Simulation summary

With r²SCAN, we obtain for ordered SrGe0.5Si0.5 (Amm2, No. 38) a mean imaginary part of the interband dielectric function from 800 to 2500 nm of 8.7. With r²SCAN, we obtain for SrRu2Zn2B (P4/mmm, No. 123) a mean imaginary part of the interband dielectric function from 800 to 2500 nm of 29. Calculations on NaPtIn5 (P4/mmm, No. 123) with r²SCAN yield a mean imaginary part of the interband dielectric function from 800 to 2500 nm of 47. With r²SCAN, we obtain for Pd2Ge (Pnma, No. 62) a mean imaginary part of the interband dielectric function from 800 to 2500 nm of 26. With r²SCAN, we obtain for Y2Rh2Ir3B4 (Fmmm, No. 69) a mean imaginary part of the interband dielectric function from 800 to 2500 nm of 21. With r²SCAN, we obtain for GaHf5S8 (C2/m) a mean imaginary part of the interband dielectric function from 800 to 2500 nm of 19. Calculations on Nb2Rh5Si (Pbam, No. 55) with r²SCAN yield a mean imaginary part of the interband dielectric function from 800 to 2500 nm of 34. Calculations on Pd8Sn2As (P4/mmm, No. 123) with r²SCAN yield a mean imaginary part of the interband dielectric function from 800 to 2500 nm of 46. With r²SCAN, we obtain for Y6Pt2In (Immm) a mean imaginary part of the interband dielectric function from 800 to 2500 nm of 37. With r²SCAN, we obtain for BaCu2Sn2 (C2/m) a mean imaginary part of the interband dielectric function from 800 to 2500 nm of 16. Calculations on Y2Ta2GeSi (P4mm) with r²SCAN yield a mean imaginary part of the interband dielectric function from 800 to 2500 nm of 19. With r²SCAN, we obtain for Mn2VAl (P4/mmm, No. 123) a mean imaginary part of the interband dielectric function from 800 to 2500 nm of 24. With r²SCAN, we obtain for Y3Sc3IrSi2 (P-62m, No. 189) a mean imaginary part of the interband dielectric function from 800 to 2500 nm of 31. Calculations on Sc5Pd4Si6 (Immm, No. 71) with r²SCAN yield a mean imaginary part of the interband dielectric function from 800 to 2500 nm of 24. Calculations on Cu2Au8Zn (C2/m, No. 12) with r²SCAN yield a mean imaginary part of the interband dielectric function from 800 to 2500 nm of 19. With r²SCAN, we obtain for HfTa2Ga2 (P4/mbm, No. 127) a mean imaginary part of the interband dielectric function from 800 to 2500 nm of 23. Calculations on TiPd2Cu (I4/mmm, No. 139) with r²SCAN yield a mean imaginary part of the interband dielectric function from 800 to 2500 nm of 21. Calculations on Zr5Sn3C (P63/mcm, No. 193) with r²SCAN yield a mean imaginary part of the interband dielectric function from 800 to 2500 nm of 24. Calculations on ordered Zr2Ga0.5Al0.5C (P-6m2, No. 187) with r²SCAN yield a mean imaginary part of the interband dielectric function from 800 to 2500 nm of 20. With r²SCAN, we obtain for HfRu5Al4 (P4/mmm) a mean imaginary part of the interband dielectric function from 800 to 2500 nm of 15. Calculations on SrPtAs2 (P2/m, No. 10) with r²SCAN yield a mean imaginary part of the interband dielectric function from 800 to 2500 nm of 6.4. Calculations on HfIn (P4/mmm, No. 123) with r²SCAN yield a mean imaginary part of the interband dielectric function from 800 to 2500 nm of 16. Calculations on Pd5Cd (Cmmm, No. 65) with r²SCAN yield a mean imaginary part of the interband dielectric function from 800 to 2500 nm of 48. With r²SCAN, we obtain for Cr2NiRh (P4/mmm, No. 123) a mean imaginary part of the interband dielectric function from 800 to 2500 nm of 48. With r²SCAN, we obtain for TiNi2Cu2 (Immm) a mean imaginary part of the interband dielectric function from 800 to 2500 nm of 33. With r²SCAN, we obtain for PdPtB (Pmn21, No. 31) a mean imaginary part of the interband dielectric function from 800 to 2500 nm of 12. With r²SCAN, we obtain for VIrAl2 (P4/mmm, No. 123) a mean imaginary part of the interband dielectric function from 800 to 2500 nm of 20. With r²SCAN, we obtain for LaMg6Ag6 (Immm, No. 71) a mean imaginary part of the interband dielectric function from 800 to 2500 nm of 56. Calculations on Zr2AlSn3 (Amm2) with r²SCAN yield a mean imaginary part of the interband dielectric function from 800 to 2500 nm of 28. Calculations on Ca2Ag3InSn4 (P-4m2, No. 115) with r²SCAN yield a mean imaginary part of the interband dielectric function from 800 to 2500 nm of 20. Calculations on Ca2Pd2Pt4P (I4/mmm, No. 139) with r²SCAN yield a mean imaginary part of the interband dielectric function from 800 to 2500 nm of 44. With r²SCAN, we obtain for TiCuGaAl (Pmmm) a mean imaginary part of the interband dielectric function from 800 to 2500 nm of 21.